Computed values

Compound & Symmetry & System & Theory & Result \\
\hline
NaSbTeO$_{6}$ & #4 & - & r²SCAN & net spin moment 0.00 Bohr magnetons per atom \\
KPd2As2 & I4/mmm & - & r²SCAN & ρ$_{calc}$ 5.93 g/cm3; energy of cohesion 3.44 eV atom⁻¹; density of states at the Fermi energy 0.489 per eV per atom \\
K$_{2}$NiTe$_{2}$ & #71 & - & r²SCAN+rVV10 & ρ$_{calc}$ 4.27 g/cm3; ΔE vs. competing phases 36 meV atom⁻¹; energy of cohesion 3.14 eV atom⁻¹ \\
ZnB2O4 & P21212 & - & PBE & formation energy -2.09 eV atom⁻¹ \\
Cs$_{8}$Mn$_{2}$S$_{9}$ & #1 & - & r²SCAN & calculated energy band gap 1.62 eV \\
Hg9Te & P21 & - & PBEsol & net spin moment 0.00 Bohr magnetons per atom \\
NaAg$_{2}$F$_{4}$ & #139 & - & r²SCAN & formation energy -1.71 eV atom⁻¹ \\
FePO$_{4}$ & #15 & - & r²SCAN+U & calculated smallest direct gap 2.99 eV \\
NiGeTe & #7 & nonmagnetic calculation & r²SCAN & ρ$_{calc}$ 7.67 g/cm3; energy of cohesion 3.75 eV atom⁻¹; density of states at the Fermi energy 0.263 per eV per atom \\
BaBiO$_{2}$I & #123 & - & r²SCAN+rVV10 & net spin moment 0.00 Bohr magnetons per atom \\
LaCr$_{3}$O$_{6}$ & #148 & - & r²SCAN+U & max. atomic moment 2.44 μB; saturation magnetization 0.00 T; energy change from FM to the most stable non-FM ordering -40.3 meV per magnetic atom \\
Cu2MgO4 & P-1 & - & LDA & ρ$_{calc}$ 4.76 g/cm3 \\